First-principles data

ordered ZnS₀.₈Te₀.₂ [P3m1, no. 156], -2% axial strain in the [11̄00] direction by r²SCAN+D3(BJ)-ATM+SOC => calculated E_gap 0.29 eV
CsK₂Br₃ [P3̄m1, no. 164] by DFT (PBEsol) => calculated E_gap 4.26 eV